Simulation summary

| Formula | Space group | System | Functional | Theoretical energy gap [eV] | experiment |
|---|---|---|---|---|---|
| MgZnO2 | P-3m1, trigonal | +2.4% [11-20] uniaxial strain, lateral dimensions fixed | HSE06@PBE | 3.62 | Mg0.5Zn0.5O (alloy): band gap = 4.5 eV (film, metastable solid solution) |
| LaVO3 | R-3c, rhombohedral | - | PBEsol+U | 0.00 | LaVO3 (perovskite, Pnma): optical gap = 1.0 eV (approximate value) |
| monoclinic InSe | C2/m, monoclinic | - | HSE06@PBE | 1.11 | InSe (phase not stated): band gap = 1.3 eV (300 K) |
| TiSi3O8 | R3m, rhombohedral | - | HSE | 6.08 | - |